According to transition-state theory on r2SCAN+rVV10, tetrakis(tert-butoxo)hafnium adsorbed on a full inhibitor layer of 3-hexyne (bound by hexyne → C6H9* + ½ H2; 3.2 per nm²) on clean ruthenium (0001) surface (in-plane cell area 1.57 nm², pressure of the gas 10 Pa) (remark: not checked against measurements; with estimated vibrations) has a log10(equilibrium coverage) of the molecularly adsorbed species at 250 °C, as a fraction of sites and with reactions neglected of -8.1.
At the a collision-limit estimate on r2SCAN-D4//PBE0-D3(BJ) level, the gas-phase reaction ZrCl2(NH2)2 → ZrCl2(NH2) + NH2 (remark: not checked against measurements) shows a log10 of an upper bound on the high-pressure rate constant in s⁻¹ at 200 °C of -26.0, a log10 of an upper bound on the high-pressure rate constant in s⁻¹ at 300 °C of -18.4 and a log10 of an upper bound on the high-pressure rate constant in s⁻¹ at 400 °C of -13.1.
At the ωB97M-V//ωB97X-D3(BJ) level, gaseous CoHF2 (name: difluorohydridocobalt) shows a cobalt 3d content of the orbital containing the added electron in the relaxed negative ion of 94 %, a fluorine 2p content of the orbital containing the added electron in the relaxed negative ion of 5 % and a r.m.s. radius of the attached electron's orbital in the geometry-optimised anion of 0.8 Å.
According to ωB97M-V//ωB97X-D3(BJ), gaseous AlCl(NH2)2 (name: diamidochloroaluminium) (remark: the ion is at best metastable) has an aluminum 3p content of the orbital containing the added electron in the relaxed negative ion of 32 %, an aluminum 3s content of the orbital containing the added electron in the relaxed negative ion of 29 %, a nitrogen 2p content of the orbital containing the added electron in the relaxed negative ion of 10 %, a chlorine 3p content of the orbital containing the added electron in the relaxed negative ion of 6 %, a hydrogen 1s content of the orbital containing the added electron in the relaxed negative ion of 4 % and a portion of the geometry-optimised anion's extra-electron orbital falling outside the shells occupied in the free atoms of 16 %.
According to r2SCAN+rVV10, the ligand transfer O* + Hhfac → O-H* + hfac*, which hands hfac to a top Ga atom (originally bonded to 3 O) on clean β-Ga2O3(010) surface (1.37 nm² surface cell) (remark: the surface is metastable, as it has a lower form) has an equilibrium length of the newly formed O-Ga bond in the optimized product structure of 1.89 Å and an equilibrium length of the newly formed H-O bond in the optimized product structure of 0.97 Å.
At the LC-ωPBE-D3(BJ)/SMD//B3LYP-D4 level, aqueous Si-O scission with the HF/H3O⁺ pair as the etchant (Si(OSiH3)(OH)2-OSiH3 cluster for SiO2) (3 more waters included explicitly, 1 mol dm⁻³ etchant with its components already associated, proceeds associatively) (remark: this method missed its lab check) shows a Gibbs energy change ΔG for forming the prereaction complex from the separated reactants at 25 °C of 33.6 kJ mol⁻¹, a relative Gibbs free energy of TS1 (Si-F bond forming and 3 H transfers, 25 °C, separated reactants set to zero) of 72.7 kJ mol⁻¹, a G(first intermediate, adduct) − G(separated reactants) at 25 °C of 26.5 kJ mol⁻¹, a Gibbs free energy of the second transition state (H transfer) relative to the separated reactants at 25 °C of 55.7 kJ mol⁻¹, a free energy of intermediate 2 (an adduct) with respect to the isolated reactants at 25 °C of 49.2 kJ mol⁻¹ and a ΔG‡ for H transfer via TS3 measured from the separated reactants at 25 °C of 49.8 kJ mol⁻¹.
At the DFT (r2SCAN) level, S at the coincidence interface of Rh(111) with Ta-terminated WC-type TaN(0001) (one solute atom per 1.00 nm², matched at 16:13 surface cells, rotated by 13.9°, TaN strained by 1.5% and 1.5%) (remark: not checked against measurements; an idealized interface, with no sites tried inside the TaN; the host has moments that may be an artifact; the conductor would break within itself first) shows a solute free-surface segregation energy, TaN fracture surface vs bulk Rh substitutional site (negative if favourable) of -5.10 eV.
At the harmonic transition-state theory on optB88-vdW//rev-vdW-DF2 level, the reaction Ti(CH3CH(CH3)O)* + H* → Ti* + CH3CH(CH3)OH* on N/Ti-terminated TiN(100) (remark: the same calculation in rev-vdW-DF2 missed its lab check on barriers; the saddle is only one stage's, and another may be higher; DFT didn't follow the whole path) shows a 200 °C forward rate constant per site at unit coverages, log10(k/s⁻¹) of -5.2, a 300 °C forward rate constant per site at unit coverages, log10(k/s⁻¹) of -2.1, a 400 °C forward rate constant per site at unit coverages, log10(k/s⁻¹) of 0.1 and a log10 of the reverse rate coefficient in s⁻¹ per surface site at 300 °C, for unit coverages of the reacting species of 12.8.
At the HSE06 on r2SCAN geometries level, an In atom (neighbours O at 2.09, 2.10, 2.13, 2.14 and 2.15 Å; nearest metal Ga at 3.30 Å; 5.22 Å from the defect) at an O vacancy (charge +1; the missing O was bonded to 1 In, 1 Ga and 2 Zn; nearest metals Zn at 2.1 Å, Zn at 2.1 Å, In at 2.5 Å, Ga at 2.9 Å and Ga at 3.2 Å) in amorphous In-Ga-Zn-O (In:Ga:Zn = 3:1:2) (remark: not checked against measurements; a learned potential made the glass; it may ionize in a larger cell; this method's Ga and In couplings were 30 to 70% too small in two measured radicals; the isotropic part lacks core polarization; this form is never the stable one in HSE06) shows a ¹¹⁵In hyperfine tensor average (Axx + Ayy + Azz)/3 of 175 MHz, a principal ¹¹⁵In hyperfine coupling constant of least magnitude of 173 MHz, an A_mid(¹¹⁵In) (hyperfine principal value of intermediate magnitude) of 174 MHz and a principal ¹¹⁵In hyperfine coupling constant of greatest magnitude of 179 MHz.
According to HSE06 (partly with r2SCAN force constants) + T-matrix and Boltzmann transport, a vacancy on O's site in bromellite (beryllium monoxide) (direction-averaged, defect charge +2, carrier-phonon scattering not included) (remark: the same calculation in r2SCAN missed its lab check on dopants that give free carriers; the defect's scattering is probably a little low; a lower structure may have been missed; this charge state may not be the stable one) has a phonon thermal conductivity at 300 K and a defect density of 1 × 10¹⁷ cm⁻³ of 382 W/m-K, a lattice thermal conductivity at 300 K for a defect concentration of 1 × 10¹⁸ cm⁻³ of 376 W/m-K, a κL at 300 K with 1 × 10¹⁹ defects/cm³ of 326 W/m-K, a lattice thermal conductivity at 300 K for a defect concentration of 1 × 10²⁰ cm⁻³ of 169 W/m-K and a lattice thermal conductivity at 300 K for a defect concentration of 1 × 10²¹ cm⁻³ of 54.4 W/m-K.
At the r2SCAN+rVV10 on rescaled rev-vdW-DF2 geometries level, Ga substituting for one Ru atom at a depth of 1.3 Å in Al-terminated RuAl(100) (remark: the same calculation in rev-vdW-DF2 missed its lab check on pure metals) shows an energy change on replacing one ruthenium atom with gallium drawn from gaseous GaH3 less 3/2 H2, the removed atom going to solid ruthenium of -0.14 eV and a ΔE_seg (this site minus the equivalent site at 4.3 Å depth) of 1.13 eV.
According to DFT-LDA, (Al, F) co-doped rutile TiO2 with 1 Al replacing Ti and 1 F replacing O in 8 formula units (lowest-energy configuration found, (101) film coherently strained to IrO2, space group P1, ideal rutile axes) (remark: the same calculation in PBEsol on the r2SCAN+rVV10 structure missed its lab check; for one orientation of the dopants) has an ε∞ along a of 6.53, a high-frequency dielectric constant along b of 6.33 and an optical dielectric constant along the c axis of 7.46.
According to r2SCAN+rVV10, Pd single atom + 2 V_Se (adjacent, both top layer) in free-standing 1H-WSe2 monolayer (activated state for permeation through the membrane) has a z (mid-plane of the sheet = 0) of -1.61 Å, a Bader charge on the Pd atom of -0.17 e, a local magnetic moment on the Pd atom from Hirshfeld partitioning of 0.07 μ_B, a spin moment of the whole cell (N↑ − N↓) of 0 μ_B, a shortest Pd-Se distance of 2.33 Å and a shortest Pd-W distance of 2.52 Å.
According to CCSD(T)//ωB97X-D3(BJ), the gas-phase dissociative ionization e⁻ + InMe2(NHMe) → InMe2 + NHMe⁺ (rearranged) + 2 e⁻ (remark: not checked against measurements) has a reaction threshold energy from thermochemistry at 0 K of 8.98 eV.
At the transition-state theory on r2SCAN+rVV10 level, the reaction Mo(MeCp)(CO)2(NO) → Mo(MeCp)(CO)(NO)* + CO (Mo(MeCp)(CO)2(NO) = dicarbonyl(methylcyclopentadienyl)(nitrosyl)molybdenum) at a full inhibitor layer of acetic acid (bound by AcOH + OH* → C2H3O2* + H2O; 5.4 per nm²), less one molecule per cell, on a-Al2O3 slab with 7.2 surface OH per nm² (in-plane cell area 1.11 nm², pressure of the gas 10 Pa) (remark: not checked against measurements; one patch of a glass that a learned potential made; the reference layer relaxed to a lower form; the slab has a lower form; with estimated vibrations) shows a log₁₀ of the Arrhenius prefactor for the surface reaction starting from the adsorbed state, in s⁻¹, at 250 °C of 11.3 and a log10 k_fwd (k_fwd in s⁻¹, adsorbed reactant) at 250 °C of -16.9.
According to PBEsol on HSE06 geometries, interstitial N (N_{i}) in baddeleyite-type hafnium(IV) oxide (charge 0, spin 1/2, about C1 symmetry, nucleus: O with 3 Hf at 2.04 to 2.11 Å, 3.18 Å from the atom with the most spin) (remark: the sign means little, as η is near 1) has a ¹⁷O NQCC of 0.73 MHz.
At the DFT (r2SCAN) level, P21/m AuAl(010) under a thin melt-quenched Al2O3 layer (layer of 50 atoms per nm², mean of 2 samples, 160 Å² surface cell, cell with β = 92°) (remark: not checked against measurements; a learned potential made the layer; a wider cell would probably scatter more) shows a share of surface-reflected electrons that conserve k∥ of 0.40 and a share of reflected electrons that change band of 0.55.
At the DFT (r2SCAN) level, an In atom (bonded to 5 O at 2.07 to 2.21 Å) in am-InGaZnO4 (no defects, quench #1) (remark: such values missed their lab check, which had only other elements; a learned potential made the glass; the sign means little, as η is near 1) shows a nuclear quadrupole interaction constant C_Q(¹¹⁵In) of -164 MHz and an EFG tensor asymmetry of 0.94.
According to r2SCAN + spin-orbit coupling + Boltzmann transport with a constant relaxation time, La5Ni2Al3 in Cmcm, #63 (r2SCAN-relaxed structure, b < c < a) (remark: the same calculation in r2SCAN missed its lab check on Hall coefficients for a constant mean free path; the mean Hall coefficient's sign depends on the scattering that is assumed) has an ordinary Hall effect (OHE) coefficient in a weak a-axis magnetic field at 295 K (negative for electrons) of 1.33 ×10⁻¹⁰ m³/C, a weak-field ordinary Hall coefficient at 295 K with the magnetic field along the b axis of -6.60 ×10⁻¹⁰ m³/C, a 295 K low-field ordinary Hall coefficient (B along c, electrons negative, holes positive) of -0.356 ×10⁻¹⁰ m³/C and a directionally averaged low-field Hall coefficient R0 at T = 295 K of -1.88 ×10⁻¹⁰ m³/C.
According to ωB97M-V//ωB97X-D3(BJ), the gas-phase dissociation CH2=CHCN → C2H3 + CN (parent molecule: acrylonitrile) (remark: not checked against measurements) has a 0 K bond dissociation energy of 5.91 eV.
At the DD-PBE0 on HSE06 geometries level, a defect pair of interstitial O and a substitutional Zn dopant (O_{i}–Zn_{Si}) in elemental silicon (charge -1, spin 1/2, about Cs symmetry, nucleus: Zn with 4 Si at 2.34 to 2.48 Å, part of the defect, 2.48 Å from the atom with the most spin) (remark: the isotropic part lacks core polarization) shows a ⁶⁷Zn isotropic hyperfine interaction A_iso of -9.60 MHz and a b(⁶⁷Zn) (hyperfine convention A∥ = a + 2b) of 10.8 MHz.
According to ωB97M-V without VV10//ωB97X-D3(BJ), gaseous SnCl2(OH)2 (name: dichlorodihydroxotin) (remark: not checked against measurements) has an isotropic static electronic polarizability of 10.8 Å³.
At the ωB97M-V/SMD//B3LYP-D4 level, the aqueous cleavage of the Si-O bond of Si(OH)3-OSi(OH)3 (a cluster model of SiO2) by water (helped by NH4⁺) (explicit solvation by 3 further H2O, 1 mol dm⁻³ etchant, by an associative mechanism) (remark: this method missed its lab check) shows an Eel(INT3, adduct) − Eel(separated reactants) of -8.0 kJ mol⁻¹, an Eel(TS4, Si–O cleavage) − Eel(separated reactants) of -7.7 kJ mol⁻¹ and a product complex (PC) electronic energy relative to infinitely separated reactants of -50.7 kJ mol⁻¹.
According to detailed balance with unit sticking on rev-vdW-DF2, surface-bound Al(CH3)Br2 on aluminum-terminated Al3Ta(110) (remark: this method missed its lab check on binding energies) has a log₁₀ of the desorption rate coefficient in s⁻¹ at 200 °C of -4.2, a log₁₀ of the desorption rate coefficient in s⁻¹ at 300 °C of -0.5 and a log₁₀ of the desorption rate coefficient in s⁻¹ at 400 °C of 2.0.
At the rev-vdW-DF2 on r2SCAN+rVV10 geometries level, the reaction Si-O + H2O → Si-OH + H-O of one molecule with one Si-O bond in phosphosilicate glass with one P to eight Si (modelled as Si32P4O74) (at one 1.62 Å bond picked for a low transition state, with the attacked Si bonded to 4 O, and the leaving O to 2 Si at an angle of 132° to the bond) (remark: not checked against measurements; the glass is a bond-switching model) shows a reactant complex energy with respect to the isolated molecule and the empty glass of -0.49 eV.
According to r2SCAN on r2SCAN+rVV10 geometries, a Cl atom (bonded to Si, and to Si of the surface) of intact adsorbed SiMeCl3 on bare, unpassivated NiSi(010) (space group No. 62, Pnma setting, b shortest) (surface coverage 0.89 nm⁻²) (remark: the thin slab distorts; the surface is metastable, as it has a lower form; at best metastable, as a reacted form is lower) has a Bader charge on Cl in the ground state of -0.75 e, a q_Bader(Cl) with the core hole (hole charge included) of -0.12 e and an extra electrons in the adsorbate's Bader volumes with the core hole relative to the ground state (overestimate of charge transfer) of 0.54.
At the r2SCAN+rVV10 level, an O vacancy near the interface of HfO2/SiO2 on Si(110) (0.3 Å into the amorphous SiO2 from interface 1, the upper (110) face of Si against SiO2, total charge 0, reaction: Si-Si + H2 → Si-H + H-Si) (remark: one path at one site in one model; not checked against measurements) shows a barrier for the forward reaction of 1.19 eV, a reverse reaction barrier of 2.31 eV and an EFS − EIS of -1.12 eV.
At the RPBE on r2SCAN+rVV10 geometries level, a shorted capacitor of polar (Pca21) Hf0.5Zr0.5O2 (001) between Ti-ended TiN(111) electrodes (6 cation planes thick, ordered alloy, rock-salt TiN strained to fit the film, abrupt single-domain model, polarization counted from cubic fluorite) (remark: the same calculation in r2SCAN+rVV10 missed its lab check; the film is so thin that its interfaces distort its middle; includes any change in the interface's bonding) shows a ferroelectric modulation of the electron barrier height (polarisation away from minus towards the electrode) of 0.32 eV.
According to HSE06-D3(BJ)//r2SCAN+rVV10, the reaction NH3(g) + CH3* → NH2* + CH4(g) (exchange with a surface group; the molecule's H atom bonds to the surface group's C atom, and the rest of the molecule stays on the surface) at a surface In atom on H-terminated InN(0001) apart from the reaction site (H-covered to 0.75 monolayer, next to an H-covered In, 1.30 nm² periodic surface cell) (remark: not checked against measurements) has an activation energy from the adsorbed state of 1.48 eV, a transition-state energy relative to the separated reactants of -0.14 eV and a reverse barrier from the adsorbed products of 0.98 eV.
According to r2SCAN+rVV10//rev-vdW-DF2, N(CH3)2* + NH* formation from CH3N(CH3)NH* on the (10-11) plane of ε-TaN with a terminating N layer (remark: not checked against measurements) has a reaction energy with each species adsorbed separately of -2.53 eV.
According to RPBE//r2SCAN+rVV10, the reaction Ni(CO)4 → Ni(CO)3* + CO* (dissociative adsorption) on adsorbate-free Ir(111) (1.02 nm² surface cell) (remark: r2SCAN+rVV10 missed its lab check on barriers) has an activation energy from the adsorbed state of 0.02 eV, a transition-state energy relative to the separated reactants of -1.84 eV and an activation energy of the reverse reaction of 0.53 eV.
According to hybrid DFT (HSE06), charge-compensated Y/Sc co-doped polar orthorhombic ZrO2 (Pca2_1) with Y on 3.12% and Sc on 3.12% of cation sites and vacancies on 1.56% of O sites (relaxed lattice parameters and positions (zero stress), one Zr30YScO63 SQS, no configurational averaging) (remark: not checked against measurements) has a mean optical dielectric constant of 4.61.